baddeleyite (zirconium(IV) oxide), F–F defect pair (F_i–F_O), charge +1, spin 1/2, on the O site with 3 Zr at a mean 2.09 Å, about C1 symmetry, nucleus: Zr with 7 O at 2.05 to 2.27 Å, 3.53 Å from the atom with the most spin by PBEsol on HSE06 geometries (remark: the isotropic part is numerically unsure by about 3 MHz; the isotropic part lacks core polarization) -> ⁹¹Zr Fermi contact term A_iso 2.15 MHz